First-principles data

r2SCAN+rVV10 with HSE06 band edges gives P2/c Lu2WO6(100) on I41/amd TiO2(112) a valence band offset ΔEv (positive if lower in TiO2) of -0.220 eV and a conduction band offset ΔEc (positive if lower in TiO2) of 0.930 eV.

r2SCAN+rVV10 with HSE06 band edges predicts that cubic CdF2(111) on top of hexagonal WSe2(0001) has a valence band offset ΔEv (positive if lower in WSe2) of -4.16 eV and a conduction band offset ΔEc (positive if lower in WSe2) of -0.352 eV.

r2SCAN+rVV10 with HSE06 band edges predicts that rhombohedral Ba3As2O8(0001) on top of tetragonal Ba2ZrO4(001) has a valence band offset ΔEv (positive if lower in Ba2ZrO4) of -1.34 eV and a conduction band offset ΔEc (positive if lower in Ba2ZrO4) of 0.317 eV.

r2SCAN+rVV10 with HSE06 band edges predicts that perovskite LaLuO3(001) on top of cubic PbS(110) has a valence band offset ΔEv (positive if lower in PbS) of -1.97 eV and a conduction band offset ΔEc (positive if lower in PbS) of 4.14 eV.